First-principles data

## zirconium molybdenum carbide Zr3MoC4 in No. 12, (010) surface, film 6.5 angstroms in thickness
PET-OMAD-S (machine-learned potential) results
γ_surf: 3.0 J/m^2

## PbSnSSe in No. 160, (11-20) surface, film 8.4 angstroms in thickness
HSE06@PBE results
theoretical bandgap: 1.4 eV

## α-quartz GeO2 in No. 154, (0001) surface, film 9.6 angstroms in thickness
rigid-ion Morse (force field) results
γ_surf: 1.2 J/m^2

## CsInMoWO8 in No. 156, neutral V_O (site 2 of 4), 36 atoms/cell
DFT (PBE) results
mean radial shift ⟨Δr⟩ of the defect's first neighbours (negative if inward): 0.264 Å
largest atomic shift in the host crystal: 0.264 Å

## ScAl3N4 in Pm-3m
DFT (PBEsol) results
remark: doubtful
enthalpy of mixing ΔH_mix from the Fm-3m end members ScN and AlN: 152.3 meV/atom

## MgSeO in No. 146, N_O (site 2 of 2), 1-in-8 replacement
DFT (PBEsol) results
remark: doubtful: it includes the strain energy of another functional's geometry
substitutional energy: 3.8 eV

## ordered Sc0.5Al0.5N in No. 123, neutral V_Sc, 64 atoms/cell
DFT (PBEsol) results
remark: doubtful: the moment doesn't fit the electron count, so bands are partly filled on this k-mesh
theoretical max. energy gap near EF: 0.996 eV
theoretical gap between the highest occupied and lowest unoccupied levels: 0.000 eV

## cobalt nickel silicide CoNiSi2 in No. 26
DFT (PBE) results
cell volume per atom: 12 Å³/atom

## theta-Al2Cu in I4/mcm, (100) surface, 12.2 Å film
DFT (PBE) results
remark: doubtful: the k-mesh, or the interpolation on it, may be too coarse
minimum nearest-neighbour distance: 2.420 Å

## CdI2-type MgI2 in No. 164, atomically thin sheet, 2 layers thick
rev-vdW-DF2 results
IP: 6.5 eV

## SbAs4 in No. 12, neutral As_i, in the antimony-rich limit, using a cell of 30 atoms
DFT (PBEsol) results
remark: doubtful: it includes the strain energy of another functional's geometry
defect formation energy: 1.9 eV

## zinc aluminum gallium selenide ZnAlGaSe4 in No. 82
DFT (PBEsol) results
static k value: 10

## rubidium lanthanum sulfide RbLaS2 in No. 166, (11-20) surface, film 8.5 angstroms in thickness
DFT (PBEsol) results
IP: 4.4 eV

## tin sulfide SnS2 in No. 227, neutral H_i, 24 atoms/cell
DFT (PBEsol) results
largest atomic shift in the host crystal: 0.177 Å

## MgHgZnTe3 in P3m1, (11-20) surface, 4.5 Å film
DFT (PBEsol) results
electron affinity χ: 3.4 eV

## cobalt nickel boride Co3NiB2 in No. 65, neutral Ni_Co (site 3 of 3), 36 atoms/cell
DFT (PBEsol) results
mean radial shift ⟨Δr⟩ of the defect's first neighbours (negative if inward): 0.001 Å
largest atomic shift in the host crystal: 0.038 Å

## indium aluminum oxide InAlO3 in No. 161, neutral V_In, 40 atoms/cell
DFT (PBEsol) results
net spin magnetic moment per cell: 3 μ_B
largest atomic spin magnetic moment: 0.378 μ_B

## Ni3Cu3Al2 in R-3m, (11-20) surface, 4.1 Å film
r²SCAN+rVV10 results
remark: doubtful: it includes the strain energy of another functional's geometry
γ_surf: 2.1 J/m^2

## ordered InAl0.5Ga0.5O3 in No. 146
DFT (PBE) results
remark: doubtful
harmonic mean of the directional hole effective masses: 1.666 mₑ

## CaSn in Cmcm, (010) surface, 22.9 Å film
DFT (PBEsol) results
mean nearest-neighbour (NN) spacing: 3.075 Å
extent of the slab's atomic coordinates along the surface normal: 20.00 Å
minimum nearest-neighbour distance: 2.915 Å

## bismuth aluminum sulfide BiAlS3 in No. 156, atomically thin sheet, 1-layer slab
HSEsol results
remark: doubtful
electron affinity χ: 3.4 eV

## gold oxide Au2O3 in No. 43, (010) surface, film 9.6 angstroms in thickness
MACE-MPA-0 (machine-learned potential) results
γ_surf: 1.0 J/m^2

## titanium vanadium sulfide TiVS2 in No. 26
PET-MAD-S 1.6 (machine-learned potential) results
cell volume per atom: 14 Å³/atom

## Cd3HgTe4 in Cm
DFT (PBEsol) results
ΔHf: -0.3 eV per atom

## PbGe5 in C2/m
r²SCAN+D3(BJ) results
electronic density of states near the Fermi level (within about 0.4 eV): 0.168 states/eV per atom

## Pd-Ni compound PdNi2 in No. 164, (11-20) surface, film 6.6 angstroms in thickness
r2SCAN meta-GGA results
electronic density of states near the Fermi level (within about 0.2 eV): 0.979 states/eV per atom
degree of spin polarisation around EF: -66.14 %
largest atomic spin magnetic moment: 0.985 μ_B

## Nb2GaC MAX phase in No. 194, neutral V_Nb, 32 atoms/cell
DFT (PBE) results
electronic density of states near the Fermi level (within about 0.4 eV): 0.415 states/eV per atom

## alpha-Al, (110) surface, film 8.5 angstroms in thickness
DFT (PBE) results
electronic density of states near the Fermi level (within about 0.2 eV): 0.537 states/eV per atom

## ordered In0.5Ga0.5P0.5Sb0.25As0.25 in No. 6
DFT (PBEsol) results
cell volume per atom: 25 Å³/atom

## B20 NiSi, (001) surface, film 8.9 angstroms in thickness
r²SCAN+rVV10 results
remark: doubtful: it includes the strain energy of another functional's geometry
γ_surf: 1.2 J/m^2

## NbVN2 in Pmma, neutral Nb-on-V antisite, 32-atom cell, from the pure elements
DFT (PBEsol) results
remark: doubtful: it includes the strain energy of another functional's geometry
defect formation energy: -0.3 eV

## ordered In0.4Ga0.6P0.6As0.4 in No. 8, neutral V_P (next to 1 Ga and 3 In), 30 atoms/cell
DFT (PBE) results
mean radial shift ⟨Δr⟩ of the defect's first neighbours (negative if inward): -0.211 Å
largest atomic shift in the host crystal: 0.436 Å